DFT results

compound, symmetry, case, theory, principal ¹³C hyperfine coupling constant of smallest magnitude [MHz], principal ¹³C hyperfine coupling constant of intermediate magnitude [MHz], ¹³C hyperfine tensor eigenvalue with the largest absolute value [MHz], part of the ¹³C hyperfine constant a_iso due to core-electron spin polarization [MHz]
C, Fd-3m, "Co on C's site, charge -2, spin 3/2, about Td symmetry, nucleus: C with 4 C at 1.49 to 1.56 Å, 2.56 Å from the atom with the most spin, mean of 12 alike", HSE, -0.24, -0.72, 2.08, 0.19
3C-CSi, F-43m, "Si-site vacancy next to a P substitutional on Si (V_Si–P_Si), 3C polytype, charge 0, spin 3/2, about Cs symmetry, nucleus: C with 3 Si at 1.83 to 1.84 Å, 3.38 Å from the atom with the most spin, mean of 2 alike", HSE, 25.2, 25.2, 82.2, -21.8